We ran r2SCAN+rVV10 on WTeSe [No. 187] and found that its ΔEf is -0.30 eV per atom. When SrAgAsO4 [No. 63] is calculated with r2SCAN, the compression modulus is 86 GPa. We ran r2SCAN+U on CaMn3Si2O8 [No. 31] and found that its largest atom-resolved magnetic moment is 4.26 Bohr magnetons, its spontaneous magnetization is 0.00 T and its min(E_non-FM) − EFM is -15 meV per magnetic atom. When Y3Ni2CuSi5Se [Pmmn] is calculated with r2SCAN, the volume is 16.9 Å³/atom. We ran r2SCAN on Zr2TeO7 [No. 14] and found that its volume is 12.5 Å³/atom. When cupric molybdate-III [No. 2] is calculated with r2SCAN+U+rVV10, the ΔEf is -1.56 eV per atom. In the lab, it shows a formation enthalpy of -225 kcal/mol (298 K). When the (100) face of Ca5Ga6V4O24 (calcium gallium vanadium oxide) [No. 98] is calculated with r2SCAN, the surface energy per unit area is 1.09 J m⁻². When Dy2O2(CN2) [No. 164] is calculated with HSE06 (remark: 4f levels left out), the calculated band-gap energy is 5.18 eV. We ran r2SCAN on Ca4N2F [No. 166] and found that its ΔEf is -1.68 eV per atom. We ran r2SCAN+rVV10 on the (100) face of Mg5Bi2Te2 (magnesium bismuth telluride) [No. 137] and found that its surface energy per unit area is 0.52 J m⁻². When Rh2Ir2Si3As [No. 14] is calculated with r2SCAN, the ΔEf is -0.69 eV per atom. When CsRbPt [P63/mmc] is calculated with r2SCAN+rVV10, the calculated band-gap energy is 1.93 eV. When rock-salt praseodymium(II) oxide (100) is calculated with r2SCAN, the r2SCAN-calculated energy of nondissociative adsorption of NH3 is -0.77 eV. When MgZnSnO4 (magnesium zinc tin oxide) [No. 91] is calculated with HSE06, the ΔEf is -1.99 eV per atom. We ran r2SCAN on the (503) surface of Ba7Ge2S6 [Imm2] and found that its surface energy per unit area is 0.37 J m⁻². We ran r2SCAN+rVV10 on a H(i) center in BeAl2SnAs4 (beryllium aluminum tin arsenide) [No. 82] (remark: may include the filling of a band) and found that its Eb of one added H atom is -1.81 eV. When NaRuO3 (sodium ruthenium oxide) [No. 62] is calculated with r2SCAN, the modulus of elasticity in shear is 98 GPa and the modulus of elasticity is 244 GPa. We ran r2SCAN on InGa3Ge2S2 [No. 7] and found that its volume is 23.4 Å³/atom. When Sc3Nb2InB8Sb [No. 156] is calculated with r2SCAN, the compression modulus is 141 GPa. When Sc2CO [No. 141] is calculated with r2SCAN, the net magnetic moment μ is 0.00 μB/atom. When the (110) surface of HfSiO [Cmcm] is calculated with RPBE, the N adsorption energy (RPBE) is -0.54 eV. We ran r2SCAN on the (120) face of AgCu3I4 (silver copper iodide) [No. 31] and found that its surface energy per unit area is 0.12 J m⁻². We ran LDA on HfPt5In intermetallic [No. 123] and found that its modulus of elasticity in shear is 90 GPa and its modulus of elasticity is 236 GPa. When CsCoSiO4 [No. 33] is calculated with r2SCAN+U, the volume is 17.0 Å³/atom. When Y2CdGa3Ge (yttrium cadmium gallium germanide) [No. 164] is calculated with PBEsol, the modulus of elasticity in shear is 40 GPa and the modulus of elasticity is 101 GPa. When Tl2OsO6 (thallium osmium oxide) [No. 136] is calculated with r2SCAN, the density is 9.53 g/cm³, the energy relative to competing phases is 75 meV/atom, the E_coh is 4.14 eV per atom and the DOS at the Fermi level is 0.18 per eV per atom. When Gd2MgNiO6 (gadolinium magnesium nickel oxide) [No. 14] is calculated with r2SCAN, the largest atom-resolved magnetic moment is 6.86 Bohr magnetons, the spontaneous magnetization is 0.00 T and the min(E_non-FM) − EFM is -2 meV per magnetic atom. We ran the study of a defect (r2SCAN, against HSE06's band edges) on a Cu(i) center in Ba3Sc2O5Cl2 [No. 139] and found that its defect formation energy (DFE) with EF at the center of the band gap, under defect-favoring growth conditions is 2.69 eV and its formation energy of interstitial Cu at mid-gap, referenced to elemental Cu is 2.69 eV. We ran r2SCAN+rVV10 on La3YS6 (lanthanum yttrium sulfide) [No. 11] and found that its volume is 24.1 Å³/atom. When CoMnO4 (cobalt manganese oxide) [No. 15] is calculated with r2SCAN+U, the compression modulus is 113 GPa. We ran r2SCAN, without spin-orbit coupling, over all directions on CuBe2AlS4 (copper beryllium aluminum sulfide) [No. 31] and found that its CBM effective mass is 0.62 m_e. When Ta2Re3Si (tantalum rhenium silicide) [No. 194] is calculated with r2SCAN, the compression modulus is 301 GPa.